Computed values

Within DFT-r2SCAN, ordered V2Ga0.5Al0.5 (Cmmm) is found to have a formation energy from the elements of -0.23 eV/atom.
Li2Sm2Ge3 (Cmcm) was studied in DFT-r2SCAN, where its formation energy from the elements equals -0.79 eV/atom.